{"formula": "orthorhombic LaYO3", "case": "H on the O site (4-fold site), 1 out of 24", "xc": "AM05", "remark": "doubtful: it includes the strain energy of another functional's geometry", "substitutional energy [eV]": 6.02}
{"formula": "NiAs-type ScTe", "case": "Hf on the Sc site, 1 out of 24", "xc": "DFT (PBEsol)", "substitutional energy [eV]": 1.44}
{"formula": "monoclinic Sr2InSbO6", "sg": "C2/m", "case": "F on the O site (3-fold site), 1 out of 18", "xc": "SevenNet-0 (machine-learned potential)", "substitutional energy [eV]": -0.57}
{"formula": "MgCdTe2", "sg": "R3m", "case": "Ag substituting for Mg (site 1 of 2), 1 in 8", "xc": "TM", "remark": "doubtful: it includes the strain energy of another functional's geometry", "substitutional energy [eV]": 2.58}
{"formula": "Cd2SnBr6", "sg": "C2/m", "case": "Hg substituting for Cd, 1 in 8", "xc": "r2SCAN+D3(BJ)", "substitutional energy [eV]": 1.58}
{"formula": "SrGaSi", "sg": "P-6m2", "case": "Al substituting for Ga, 1 in 8", "xc": "r2SCAN meta-GGA", "substitutional energy [eV]": 0.28}
{"formula": "tetragonal La2MoO6", "sg": "I41/acd", "case": "Se on the O site (4-fold site), 1 out of 24", "xc": "DFT (PBEsol)", "substitutional energy [eV]": 5.08}
{"formula": "monoclinic Mg2RhAl4Ge2", "sg": "C2/m", "case": "Zn on the Al site, 1 out of 16", "xc": "PET-OMAD-S (machine-learned potential)", "substitutional energy [eV]": 0.42}
{"formula": "monoclinic Ga2AlAsSb2", "sg": "Pm", "case": "Si on the Ga site (site 3 of 4), 1 out of 8", "xc": "DFT-LDA", "remark": "doubtful: it includes the strain energy of another functional's geometry", "substitutional energy [eV]": 1.09}
{"formula": "monoclinic CaY2ZrP4", "sg": "P2/m", "case": "Nb on the Zr site, 1 out of 4", "xc": "vdW-DF2", "remark": "doubtful: it includes the strain energy of another functional's geometry", "substitutional energy [eV]": 1.83}
{"formula": "tetragonal ordered Cd0.75Zn0.25S", "sg": "P-4m2", "case": "Ga on the Cd site (site 2 of 2), 1 out of 12", "xc": "PET-MAD-S 1.6 (machine-learned potential)", "substitutional energy [eV]": 0.30}
{"formula": "huntite (CaMg3C4O12)", "case": "P on the O site (site 2 of 3), 1 out of 24", "xc": "MACE-MPA-0 (machine-learned potential)", "substitutional energy [eV]": 6.68}
{"formula": "two-layer pseudowollastonite (CaSiO3)", "sg": "C2/c", "case": "vanadium on the Si site (site 1 of 2), 1 out of 6", "xc": "TM", "remark": "doubtful: it includes the strain energy of another functional's geometry", "substitutional energy [eV]": 2.13}
{"formula": "monoclinic Ag2Sn3Se8", "sg": "C2/m", "case": "In on the Sn site (site 2 of 2), 1 out of 6", "xc": "r2SCAN meta-GGA", "substitutional energy [eV]": 0.03}
{"formula": "tetragonal Sr3Sc2Cu2O5Se2", "sg": "I4/mmm", "case": "Sb on the Se site, 1 out of 4", "xc": "r2SCAN+SOC", "remark": "doubtful: it includes the strain energy of another functional's geometry", "substitutional energy [eV]": 1.93}
{"formula": "trigonal Sn2Ge9Si", "sg": "P3m1", "case": "In on the Ge site (site 7 of 9), 1 out of 36", "xc": "r2SCAN+rVV10", "remark": "doubtful", "substitutional energy [eV]": 0.44}